formula  case  functional  remark  shift in adsorption energy vs. the clean surface (positive if weaker) [eV]
SiH2I adsorbate on Ni/Si-terminated NiSi(111) with a preadsorbed Me-amd density of 1.9 nm⁻²  1.54 nm² cell, Me-amd: N,N'-dimethylacetamidinate  rev-vdW-DF2  this method missed its lab check on clean surfaces; the layer rearranges into a higher form than its reference, and a lower one may exist; the search may have missed a lower arrangement of the layer; the clean surface's cell may differ in width  -0.02
CH3O/Ru(10-15) with 1.8 acac nm⁻² preadsorbed  1.69 nm² cell, acac: acetylacetonate  r2SCAN+rVV10//rev-vdW-DF2  the same calculation in rev-vdW-DF2 missed its lab check on clean surfaces; the clean surface's cell may differ in width  -0.29
CH3/Mo(321) with 1.8 acac nm⁻² preadsorbed  1.67 nm² cell, acac: acetylacetonate  r2SCAN+rVV10//rev-vdW-DF2  the same calculation in rev-vdW-DF2 missed its lab check on clean surfaces; the layer has a lower arrangement that the search missed; the clean surface's cell may differ in width  0.03
SiHI2* on Co–Si-terminated CoSi(100) with 1.9 preadsorbed Cp groups per nm²  1.56 nm² cell  rev-vdW-DF2  this method missed its lab check on clean surfaces; the clean surface's cell may differ in width  0.23
SiHCl3 adsorbed on Si-terminated Mo3Si(110) precovered with 8.9 C per nm²  1.35 nm² cell  r2SCAN+rVV10//rev-vdW-DF2  the same calculation in rev-vdW-DF2 missed its lab check on clean surfaces; the surface itself rearranges; may include a further rebuilding of the surface; it binds differently on the clean surface  0.00